Density: calculated and measured

Ag2CrO4 (Pnma): calculated: r²SCAN+U 5.74 g/cm³; HSE06 5.44 g/cm³; r²SCAN 5.74 g/cm³ | experiment: 5.625 g/cm³ (298 K); 5.52 g/cm³
Ba3Al3P5 (R-3c): calculated: r²SCAN+rVV10 3.62 g/cm³ | experiment: 3.624 g/cm³ (rhombohedral, 200 K, X-ray density)
L12 ErAl3: calculated: r²SCAN 5.54 g/cm³ | experiment: 5.498 g/cm³ (X-ray density)
hexagonal Mg2Ni (P6222): calculated: PBE 3.462 g/cm³; PBEsol 3.573 g/cm³; LDA 3.712 g/cm³ | experiment: 3.43 g/cm³ (hexagonal, calculated from unit cell); 3.46 g/cm³ (Mg2Ni type)